{"formula": "EuMgH4", "sg": "Cmc21", "xc": "r2SCAN", "square root of the a-axis mean-square displacement of H at 298 K [angstrom]": 0.161, "rms displacement of H along the b axis at 298 K [angstrom]": 0.190, "rms vibrational amplitude of hydrogen in the c direction at 298 K [angstrom]": 0.168}
{"formula": "AlSrIO6", "sg": "P-31c, No. 163", "xc": "r2SCAN", "rms vibrational amplitude of oxygen in the c direction at 298 K [angstrom]": 0.089, "r.m.s. amplitude of thermal vibration of O transverse to the c-axis at T = 298 K [angstrom]": 0.081}
{"formula": "BeLiKF4", "sg": "P6_3, No. 173", "xc": "r2SCAN", "rms vibrational amplitude of potassium in the c direction at 298 K [angstrom]": 0.138, "r.m.s. amplitude of thermal vibration of K transverse to the c-axis at T = 298 K [angstrom]": 0.146, "rms vibrational amplitude of lithium in the c direction at 298 K [angstrom]": 0.124, "r.m.s. amplitude of thermal vibration of Li transverse to the c-axis at T = 298 K [angstrom]": 0.134, "rms vibrational amplitude of beryllium in the c direction at 298 K [angstrom]": 0.114, "r.m.s. amplitude of thermal vibration of Be transverse to the c-axis at T = 298 K [angstrom]": 0.117}
{"formula": "RbLa9Ir4O24", "sg": "I4/m", "xc": "r2SCAN", "rms vibrational amplitude of rubidium in the c direction at 298 K [angstrom]": 0.080, "r.m.s. amplitude of thermal vibration of Rb transverse to the c-axis at T = 298 K [angstrom]": 0.172, "rms vibrational amplitude of lanthanum in the c direction at 298 K [angstrom]": 0.069, "r.m.s. amplitude of thermal vibration of La transverse to the c-axis at T = 298 K [angstrom]": 0.087, "rms vibrational amplitude of iridium in the c direction at 298 K [angstrom]": 0.054, "r.m.s. amplitude of thermal vibration of Ir transverse to the c-axis at T = 298 K [angstrom]": 0.069}